With DFT (PBEsol), we obtain for Al2Ti2O7 in C2/m a computed Eg (direct) of 3.194 eV.
With HSE06 hybrid DFT, we obtain for BaAgCrTe3 in P21/m (spins alternating (010) planes) a computed Eg (direct) of 0.872 eV and a maximum site-projected spin moment of 3.479 Bohr magnetons.